PET-OMat-S (machine-learned potential) gives antiperovskite La3AlC a ΔEf of -0.23 eV atom⁻¹.